First-principles data

Compound  Space group  System  Functional  Remark  Result  lab value
ScNbPd₆  P4/mmm, tetragonal  platinum replacing palladium (next to 4 Nb and 8 Pd), site fraction 1/24  r²SCAN+rVV10  -  D(E) averaged from about 0.4 eV below to about 0.4 eV above E_F 0.381 states/eV per atom  -
Cr₅B₂P  Fmmm, orthorhombic  molybdenum replacing chromium (9-fold site), site fraction 1/20  MS-PBEl  doubtful: it includes the strain energy of another functional's geometry  substitution energy E_sub 0.03 eV  -
Fr₂NaTlCl₆  Fm3̄m, cubic  -  DD-PBE0  -  calculated energy gap between occupied and unoccupied states 4.511 eV  -
KSbP2O8  R-3  As substituting for O (4-fold site), 1 in 32  AM05  -  cell spin magnetic moment 1.001 Bohr magnetons; max. atomic spin moment m_s 0.380 Bohr magnetons  -
V7PbAl4C4  Cm  far pair  HSE06  doubtful: it includes the strain energy of another functional's geometry  binding energy E_b of the defect pair (negative for attraction) -0.912 eV  -
CaCu₂GeS₄  I4̄2m, tetragonal  (100) face, 14.5 Å slab  HSE06  -  surface energy γ 0.66 J/m²  -
Yb7Au3  P63mc  neutral Yb interstitial, 40-atom cell, Au-rich  r²SCAN+rVV10  doubtful: it includes the strain energy of another functional's geometry  energy of formation 2.58 eV  -
hexagonal niobium disilicide  -  -  LDA  doubtful: it includes the strain energy of another functional's geometry  formation enthalpy -0.65 eV atom⁻¹  formation enthalpy = -138.1 kJ/mol (hexagonal, 298 K)
NiSnF₆  R3̄, rhombohedral  platinum replacing tin, site fraction 1/4  r²SCAN  -  cell spin magnetic moment 8 Bohr magnetons; max. atomic spin moment m_s 1.772 Bohr magnetons  -
Zr₃CAs  Cmcm, orthorhombic  -  r²SCAN  -  lattice constant a 3.516 angstrom; cell parameter along the b axis 11.19 angstrom; c-axis length 8.781 angstrom; ρ 6.931 g/cc; average nearest-neighbor distance ⟨d_NN⟩ 2.400 angstrom; min. internuclear distance 2.295 angstrom  -
Ca2BiAs  P4/mmm  (110) surface, 12.5 Å film  WC  -  workfunction 3.56 eV  -
Mo₃VSe₃Te₅  P3m1, trigonal  neutral vanadium on the molybdenum site (site 2 of 3), 36-atom host supercell  r²SCAN+rVV10  -  D(E) averaged from about 0.4 eV below to about 0.4 eV above E_F 0.311 states/eV per atom; near-E_F spin polarization 2.97 %; cell spin magnetic moment 3.306 Bohr magnetons; max. atomic spin moment m_s 1.229 Bohr magnetons  -
TaNbSbO₇F  Amm2, orthorhombic  -  LDA  -  conduction-band effective mass 0.30 m_0  -
Ag4Cu  C2/c  (110) surface, 8.7 Å film  PBEsol  -  workfunction 4.39 eV  -
Tl2PtCl5Br  I4mm  neutral Br vacancy, 36-atom cell, from the pure elements  r²SCAN  -  energy of formation 1.52 eV  -
Sn₃Si₅C₃Ge₅  Pm, monoclinic  phosphorus replacing germanium (site 1 of 5), site fraction 1/10  r²SCAN+SOC  -  D(E) averaged from about 0.4 eV below to about 0.4 eV above E_F 0.130 states/eV per atom  -
CaMnIrO₄  P2/m, monoclinic  -  r²SCAN+SOC  -  D(E) averaged from about 0.4 eV below to about 0.4 eV above E_F 0.232 states/eV per atom; max. atomic spin moment m_s 3.742 Bohr magnetons; max. abs. orbital moment on a single atom 0.010 Bohr magnetons  -
β-MoGe2  I4/mmm  (100) surface, 4.9 Å film  HSE06  doubtful: it includes the strain energy of another functional's geometry  surface energy γ 1.96 J/m²  -
Al8PAs5Sb2  Pm  neutral Al interstitial, 48-atom cell  RS-DDH  -  max. atomic spin moment m_s 0.010 Bohr magnetons  -
LaPd4Sn6  I-42m  (001) surface, 15.0 Å film  HISS  -  calculated E_g 0.00 eV  -
LaY5Al4  P4/mmm  -  r²SCAN+rVV10  -  formation enthalpy -0.37 eV atom⁻¹  -
copper(II) hexafluorozirconate  C2/m, monoclinic  (001) face, 12.4 Å slab  HSE06  doubtful  net magnetization 0.12 Bohr magnetons per atom  -
K2IrO4  C2/m  (001) surface, 5.8 Å film  SevenNet-0 (machine-learned potential)  -  surface energy γ 0.39 J/m²  -
MgTl₂SiTe₂Se₂  C2, monoclinic  -  PBEsol  -  conduction-band effective mass 0.26 m_0  -
Cd3SnTe4  I-42m  neutral Cd vacancy (site 2 of 2), 32-atom cell  HSE06  -  calculated largest gap near E_F 0.991 eV; calculated energy gap between occupied and unoccupied states 0.000 eV  -
Hf₅NbRu₄  P4/mmm, tetragonal  (101) face, 12.6 Å slab  r²SCAN  -  D(E) averaged from about 0.2 eV below to about 0.2 eV above E_F 0.510 states/eV per atom  -
YAlSi  P31m, trigonal  neutral oxygen at an interstitial site, vs. pure elements, 27 atoms/cell  PBEsol  -  energy of formation -3.33 eV  -
In₇AlAs₈  R3m, rhombohedral  neutral arsenic vacancy defect (site 7 of 8), vs. pure elements, 48 atoms/cell  r²SCAN+D3(BJ)-ATM  doubtful: it includes the strain energy of another functional's geometry  energy of formation 3.01 eV  -
BaAu₃Si  R3m, rhombohedral  (112̄0) face, 16.9 Å slab  HSE06  doubtful: it includes the strain energy of another functional's geometry  surface energy γ 0.75 J/m²  -
sodium metagallate  -  film, in (010) orientation,, ~7 Å thick, outermost Na replaced by Cu  HISS  -  ionization potential (IP) 7.27 eV  -
Ni2TeSe3  -  neutral Te vacancy in a sheet, 36-atom cell, from the pure elements  MACE-MPA-0 (machine-learned potential)  -  energy of formation 0.57 eV  -
In₇AlAs₅Sb₃  Pm, monoclinic  phosphorus replacing antimony (site 1 of 3), site fraction 1/6  r²SCAN  -  lattice constant a 7.585 angstrom; cell parameter along the b axis 4.370 angstrom; c-axis length 14.49 angstrom; average bond length at the dopant site (4 nearest neighbors) 2.571 angstrom; per-atom volume change ΔV/V_0 -1.994 %  -